Simulation summary

Q: What does transition-state theory on r2SCAN+rVV10 give for HfCl4 adsorbed on a full inhibitor layer of acetic acid (bound by AcOH → C2H3O* + O* + ½ H2; 3.9 per nm²) on Mo(110) (clean surface) (1.54 nm² periodic slab model) (remark: not checked against measurements; with estimated vibrations)?
A: The activation energy for molecular desorption from the Arrhenius equation at 250 °C is 1.73 eV, the log10 of the desorption prefactor of the molecularly adsorbed species in s⁻¹ at 250 °C is 17.1, the lg(k_des/s⁻¹), molecular desorption, T = 150 °C is -3.5, the lg(k_des/s⁻¹), molecular desorption, T = 250 °C is 0.5 and the lg(k_des/s⁻¹), molecular desorption, T = 350 °C is 3.1.

Task: estimate the transition-state theory on HSE06-D3(BJ)//r2SCAN+rVV10 result for the reaction O-H* + HfI4 → O-HfI3* + HI at a full inhibitor layer of bis(dimethylamino)dimethylsilane (bound by SiMe2(NMe2)2 + H* → SiC4H12N* + C2H7N; 1.7 per nm²) on non-crystalline HfO2 with 6.7 surface OH groups per square nanometer (1.19 nm² periodic slab, gas held at 10 Pa) (remark: not checked against measurements; an unconfirmed saddle; includes a rearrangement of the surface; one patch of a glass that a learned potential made; other bonds change too; with estimated vibrations).
Answer: log10 of the net rate per site in s⁻¹ at 150 °C, for this reaction in the absence of competing ones 4.0, log10 of the net rate per site in s⁻¹ at 250 °C, for this reaction in the absence of competing ones 3.9 and log10 of the net rate per site in s⁻¹ at 350 °C, for this reaction in the absence of competing ones 3.9

Q: What does scalar-relativistic Hartree-Fock give for a pair of neutral Ti and Te atoms in vacuum (state: lowest found, energy reference: free atoms) (remark: not checked against measurements)?
A: The pair interaction energy at an interatomic distance of 2 Å is 2.398 eV and the pair interaction energy at an interatomic distance of 2.2 Å is -0.024 eV.

Task: estimate the r2SCAN+rVV10 result for the reaction HfCp(NMe2)3 → Hf(C5H5)(NMe2)2* + NMe2* (HfCp(NMe2)3 = (cyclopentadienyl)tris(dimethylamido)hafnium) at a full inhibitor layer of trimethoxy(propyl)silane (bound by Si(nPr)(OMe)3 → SiC5H13O2* + CH2O* + ½ H2; 2.0 per nm²) on bare W(110) (1.48 nm² cell) (remark: not checked against measurements; from a constrained structure, not a true saddle; the inhibitors move aside, over an unknown barrier).
Answer: transition-state energy relative to the separated reactants 3.21 eV, ETS − EIS, with the adsorbed state as initial state (IS) 4.13 eV and shift of the transition-state energy by the inhibitor, inhibited less uninhibited surface, each at its best site 6.18 eV